r2SCAN run on H2MnOCl2 (Pnma), N substituting for O, 1 in 8 finished: substitutional energy = 3.52 eV
r²SCAN-L run on α-SrCN2 (Pnma), Pb substituting for Sr, 1 in 8 (remark: doubtful: it includes the strain energy of another functional's geometry) finished: substitutional energy = 3.92 eV
r2SCAN run on LaSe2 (C2/m), S substituting for Se (next to 4 La and 1 Se), 1 in 16 finished: substitutional energy = -0.28 eV
r2SCAN run on monoclinic Sn4AsSeS2 (P2/m), I_S defect (site 1 of 2), sublattice concentration 1/8 finished: substitutional energy = 0.62 eV
PET-OMat-S (machine-learned potential) run on tetragonal Ir2CuZn5 (I4/mmm), Pd_Ir defect, sublattice concentration 1/8 finished: substitutional energy = -0.65 eV
r2SCAN run on r-TiAl2, Au_Al defect (next to 8 Al and 4 Ti), sublattice concentration 1/16 finished: substitutional energy = -0.29 eV
PET-MAD-S 1.6 (machine-learned potential) run on RbSe (P31m, no. 157), substitutional K impurity at the Rb site (site 1 of 2), 1 out of 18 finished: substitutional energy = -0.02 eV
AM05 run on rhombohedral InRhF6 (R-3), Mn_Rh defect, sublattice concentration 1/4 finished: substitutional energy = -3.24 eV
PBEsol run on trigonal TiPdTe4 (P-3m1), Co_Pd defect, sublattice concentration 1/4 (remark: doubtful: it includes the strain energy of another functional's geometry) finished: substitutional energy = 0.34 eV
PET-OMAD-S (machine-learned potential) run on tetragonal Nb2MoRu4Ag (P4/mmm), Cu_Ag defect, sublattice concentration 1/4 finished: substitutional energy = -0.58 eV
r²SCAN+SOC run on tetragonal Ta2WAl (P4/mmm), Ge_Al defect, sublattice concentration 1/8 finished: substitutional energy = 0.23 eV
r2SCAN run on monoclinic MgH4O2I2 (C2/m), S_I defect, sublattice concentration 1/6 finished: substitutional energy = 2.09 eV
r2SCAN run on tetragonal TaPd9Ga2 (P4/mmm), Al_Ga defect, sublattice concentration 1/8 finished: substitutional energy = -0.58 eV
PET-MAD-S 1.6 (machine-learned potential) run on BaCa2Mg (P4/mmm), In substituting for Mg, 1 in 8 finished: substitutional energy = -1.08 eV
OFR2 run on wurtz-stannite MgCu2SiS4, Ag_Mg defect, sublattice concentration 1/4 (remark: doubtful: it includes the strain energy of another functional's geometry) finished: substitutional energy = 2.69 eV
MACE-MPA-0 (machine-learned potential) run on orthorhombic Cu5In (Cmmm), Zn_Cu defect (site 1 of 3), sublattice concentration 1/30 finished: substitutional energy = -0.01 eV
PBEsol run on trigonal Co2AlSi2 (P-3m1), Mo_Al defect, sublattice concentration 1/6 finished: substitutional energy = 2.18 eV
vdW-DF-C09 run on FeAl3Si2 (Pbcn), Zn substituting for Al (10-fold site), 1 in 12 (remark: doubtful: it includes the strain energy of another functional's geometry) finished: substitutional energy = 0.32 eV
r2SCAN run on CsPbCO3F (P-6m2), Si substituting for C, 1 in 6 (remark: doubtful: the cell's symmetry or starting geometry may have kept it from a lower structure) finished: substitutional energy = -1.64 eV
PBEsol run on cubic Cu3AsS4 (P-43m), P_Cu defect, sublattice concentration 1/12 finished: substitutional energy = 1.06 eV
MS1 run on monoclinic Ba2LaTaO6 (C2/m), Sc_Ta defect, sublattice concentration 1/4 (remark: doubtful: it includes the strain energy of another functional's geometry) finished: substitutional energy = 3.98 eV
SOGGA run on 1T-HfTe2 (P-3m1), Br_Te defect, sublattice concentration 1/18 (remark: doubtful: it includes the strain energy of another functional's geometry) finished: substitutional energy = -0.82 eV
PBEsol run on monoclinic Nb6C5 (C2/m), In substituting for Nb (site 1 of 2), 1 in 18 finished: substitutional energy = 4.72 eV
PET-OMAD-S (machine-learned potential) run on MgB4 (Pnma), Be substituting for Mg, 1 in 8 finished: substitutional energy = 1.60 eV
MACE-MPA-0 (machine-learned potential) run on tetragonal Rb2NaMgF6 (I4/mmm), Cs_Rb defect, sublattice concentration 1/6 finished: substitutional energy = 0.00 eV
PET-OMat-S (machine-learned potential) run on rhombohedral Al6BAs7 (R3m), Ga_B defect, sublattice concentration 1/4 finished: substitutional energy = -2.31 eV
HSE06 run on rhombohedral Ca4MgIn3 (R-3m), Ga_In defect (14-fold site), sublattice concentration 1/12 finished: substitutional energy = 0.27 eV
LDA run on rhombohedral Cr3C2 (R-3c), W_Cr defect, sublattice concentration 1/24 (remark: doubtful: it includes the strain energy of another functional's geometry) finished: substitutional energy = 0.24 eV
r²SCAN+D3(BJ)-ATM run on orthorhombic Cd6HgSe3Te4 (Imm2), Sb_Te defect (site 1 of 4), sublattice concentration 1/8 (remark: doubtful: it includes the strain energy of another functional's geometry) finished: substitutional energy = 1.79 eV
HSE06 run on hexagonal CeNiAs (P-6m2), Si_As defect, sublattice concentration 1/8 (remark: doubtful: it includes the strain energy of another functional's geometry) finished: substitutional energy = 0.48 eV
MS-PBEl run on monoclinic SnSi6Ge7 (Cm), Bi_Ge defect (site 7 of 7), sublattice concentration 1/21 (remark: doubtful: it includes the strain energy of another functional's geometry) finished: substitutional energy = 1.81 eV
AM05 run on trigonal BaMgZn2Al2 (P-3m1), In_Zn defect, sublattice concentration 1/8 (remark: doubtful: it includes the strain energy of another functional's geometry) finished: substitutional energy = 0.04 eV